Simulation summary

- monoclinic HfO2 (P21/c), Mg on Hf's site, charge -2: r2SCAN Bader charge of O (one atom 2.0 Å from the defect's centre) -1.32 e, Bader charge of O (mean over 2 atoms 2.1 Å from the defect's centre) -1.31 e, Bader charge of O (one atom 2.2 Å from the defect's centre) -1.37 e, Bader charge of O (mean over 2 atoms 2.3 Å from the defect's centre) -1.37 e, Bader charge of O (one atom 2.5 Å from the defect's centre) -1.35 e, Bader charge of Hf (one atom 3.2 Å from the defect's centre) 2.63 e
- B1 YSb, r2SCAN-optimized geometry: PBEsol + Boltzmann transport with a constant mean free path (remark: the same calculation in r2SCAN missed its lab check; without dispersion, so weakly bound layers or chains may lie too far apart; the mean Hall coefficient's sign depends on the scattering that is assumed) ordinary weak-field Hall coefficient at 295 K (negative if electron-like) -7.47 ×10⁻¹⁰ m³/C
- Mo-doped m-Hf0.5Zr0.5O2 (space group P21/c), 12.5% Mo and 6.25% charge-compensating vacancies on the cation sites, zero external stress, random alloy modelled by one Zr14Hf12Mo4O64 SQS: r2SCAN+rVV10 mean Born effective charge of Mo 5.94 e, mean Born effective charge of Hf 5.33 e, mean Born effective charge of Zr 5.34 e, mean Born effective charge of O -2.54 e
- hydroxylated monoclinic ZrO2(-111), with 4.5 bridging OH per nm², surface O atom (bonded to 2 Zr; accepting an H bond from N; 0.4 Å below the adsorbate-free surface's top heavy atom) beside reacted HfCp(NMe2)3 (turned into C11H24HfN3 (with H from the slab, on O)), coverage 0.75 per nm²: r2SCAN on r2SCAN+rVV10 geometries (remark: other products may be lower) Bader charge of O (ground state) -1.25 e, Bader charge of O (with the core hole, counting its charge) -0.78 e